Simulation summary

We ran CCSD(T)//ωB97X-D3(BJ) on the gas-phase ion-pair formation e⁻ + TiF3(NH2) → TiF3⁺ + NH2⁻ + e⁻ (remark: not checked against measurements) and found that its thermochemical threshold energy at 0 K is 12.30 eV.

When the reaction TiCl4(g) + e⁻ → TiCl3⁺(g) + Cl⁻(g) + e⁻ is calculated with ωB97M-V//ωB97X-D3(BJ) (remark: not checked against measurements), the thermochemical threshold energy at 0 K is 9.20 eV.

When the electron-induced loss of a singly charged fluorine cation from gas-phase CF2I leaving neutral CFI and 2 free electrons is calculated with B2GP-PLYP-D3(BJ)//ωB97X-D3(BJ) (remark: not checked against measurements), the thermochemical threshold energy at 0 K is 21.55 eV.

We ran B2GP-PLYP-D3(BJ)//ωB97X-D3(BJ) on the gas-phase dissociative ionization e⁻ + 1-C6H12 → CH2CHCH2CH2CH2⁺ (rearranged) + CH3 + 2 e⁻ (parent molecule: 1-hexene) (remark: this method's mean absolute error is over its lab check's limit) and found that its thermochemical threshold energy at 0 K is 10.42 eV.

When the reaction SiH2FCl(g) + e⁻ → SiHFCl⁺(g) + H⁻(g) + e⁻ is calculated with PBE0-D3(BJ)//ωB97X-D3(BJ) (remark: not checked against measurements), the thermochemical threshold energy at 0 K is 11.33 eV.

We ran PBE0-D3(BJ)//ωB97X-D3(BJ) on the gas-phase ion-pair formation e⁻ + GeHMe → GeMe⁺ + H⁻ + e⁻ (remark: not checked against measurements) and found that its thermochemical threshold energy at 0 K is 9.22 eV.

We ran PBE0-D3(BJ)//ωB97X-D3(BJ) on the gas-phase dissociative electron attachment e⁻ + GaBr3(SMe2) → GaBr2(SMe2)⁻ + Br (remark: not checked against measurements) and found that its thermochemical threshold energy at 0 K is 1.21 eV.

We ran CCSD(T)//ωB97X-D3(BJ) on the electron-induced loss of a singly charged hydrogen cation from gas-phase IrHCl3 leaving neutral IrCl3 and 2 free electrons (remark: not checked against measurements) and found that its thermochemical threshold energy at 0 K is 16.25 eV.

When the gas-phase dissociative ionization e⁻ + Mn(MeCp) → Mn⁺ + MeCp + 2 e⁻ is calculated with B2GP-PLYP-D3(BJ)//ωB97X-D3(BJ) (remark: not checked against measurements), the thermochemical threshold energy at 0 K is 9.61 eV.

We ran r²SCAN-D4//ωB97X-D3(BJ) on the gas-phase dissociative electron attachment e⁻ + Si(vinyl)Cl2 → Si(vinyl)Cl + Cl⁻ (remark: not checked against measurements) and found that its thermochemical threshold energy at 0 K is -0.02 eV.

We ran ωB97M-V//ωB97X-D3(BJ) on the gas-phase dissociative ionization e⁻ + SnCp(OH) → SnCp + OH⁺ + 2 e⁻ (remark: not checked against measurements) and found that its thermochemical threshold energy at 0 K is 17.00 eV.

We ran r²SCAN-D4//ωB97X-D3(BJ) on the gas-phase electron-impact dissociative ionization TiO + e⁻ → O⁺ + Ti + 2e⁻ (remark: not checked against measurements; a ground state's spin is unsure) and found that its thermochemical threshold energy at 0 K is 21.35 eV.